Calculated properties

At the r²SCAN level, NaTl [Cmcm] shows a density of electronic states at εF of 0.47 per eV per atom.
According to HSE06, Cl2Eu [Pnma] has a computed energy band gap of 3.37 eV.
At the r2SCAN+rVV10 level, I2PZr2 [P-3m1] shows a bare conduction-electron plasma energy Ep of 3.48 eV, a lowest principal unscreened plasma frequency of 0.54 eV, a first (lowest) plasmon energy of 18.34 eV, a solar-weighted absorptance of an optically thick sample of 61 %, a visible light transmission (VLT) through a 10 nm film of 60 % and a hyperbolic bandwidth of 0.64 eV.
At the r2SCAN+U+rVV10 level, TiICl2 [P-1] shows a principal component of the electric field gradient at the titanium site of 5.44 ×10²¹ V/m², a Ti quadrupolar asymmetry parameter ηQ of 0.05, a Ti quadrupolar coupling constant CQ (absolute value) of 32.5 MHz, a position of the highest-frequency peak in the titanium NQR spectrum of 6.96 MHz, a principal component of the electric field gradient at the iodine site of -21.7 ×10²¹ V/m² and an I quadrupolar asymmetry parameter ηQ of 0.47.
At the r²SCAN level, HfPd7Ga2 [I4/mmm] shows an imaginary part of the interband dielectric function at 0.5 eV of 26, an imaginary part of the interband dielectric function at 0.75 eV of 24, an imaginary part of the interband dielectric function at 1 eV of 32, an imaginary part of the interband dielectric function at 1.25 eV of 24, an imaginary part of the interband dielectric function at 1.5 eV of 37 and an imaginary part of the interband dielectric function at 2 eV of 30.
At the r²SCAN level, NbNi5 [F-43m] shows a lightness (L*) of 82, a CIE 1976 a* coordinate of 0.00, a b* value of -2 and a C* of 2.
According to r²SCAN, C10H9NO5S [P-1] has a r²SCAN energy gap without spin-orbit interaction of 3.79 eV.
According to r²SCAN, In2Pt2RhY3Zn [Amm2] has a bare conduction-electron plasma energy Ep of 3.74 eV, a lowest principal unscreened plasma frequency of 3.16 eV, a first (lowest) plasmon energy of 13.15 eV, a plasmonic quality factor −ε1/ε2 at 633 nm of 0.05, a solar-weighted absorptance of an optically thick sample of 42 % and a visible light transmission (VLT) through a 10 nm film of 33 %.
According to r²SCAN, CaGaO2Br [C2/m] has a VB1–VB2 splitting of 0.25 eV.
At the r²SCAN level, Au6Ca2Y [C2/m] shows a reflectance at a wavelength of 450 nm of 47 %, a reflectance at a wavelength of 550 nm of 52 %, a reflectance at a wavelength of 633 nm of 55 % and a reflectance at a wavelength of 650 nm of 56 %.
According to r²SCAN, Li3Ra2TaN4 [C2/c] has an average partial charge on lithium by Bader partitioning of 0.87 e, an average partial charge on radium by Bader partitioning of 1.38 e, an average partial charge on tantalum by Bader partitioning of 2.27 e and an average partial charge on nitrogen by Bader partitioning of -1.91 e.
According to r2SCAN+U+rVV10, Cl9Mn2Rb3Sn [P-3m1] has an n-type DOS effective mass of 1.3 m0, a conduction-band effective DOS at room temperature of 3.8e+19 cm⁻³, a separation between the lowest conduction band and the next one of the same spin of 0.37 eV, a hole effective mass of 1.4 m0, a m*_DOS,h of 2.2 m0 and a Nv at room temperature of 8.5e+19 cm⁻³.
At the r2SCAN+U level, Ca2MoNpO6 [P21/c] shows an atomic volume of 13.3 Å^3/atom.
According to r²SCAN, BaNiS3Zr [Cmcm] has a second-order elastic constant C11 of 159 GPa, a second-order elastic constant C12 of 48.8 GPa, a second-order elastic constant C13 of 28.7 GPa, a second-order elastic constant C22 of 115 GPa, a second-order elastic constant C23 of 46.2 GPa and a second-order elastic constant C33 of 183 GPa.
According to r²SCAN, hcp Dy has a lightness (L*) of 79, a CIE 1976 a* coordinate of 1, a b* value of -1 and a C* of 1.
According to r2SCAN+rVV10, ordered Cd0.5Zn0.5SnAs2 [I-4] has a number of 5p electrons per tin atom in filled states of 2.2, a number of 4s electrons per arsenic atom in filled states of 1.7, an occupied As 4s band centre relative to the VBM of -10.84 eV, a number of 4p electrons per arsenic atom in filled states of 4.0 and an occupied As 4p band centre relative to the VBM of -2.70 eV.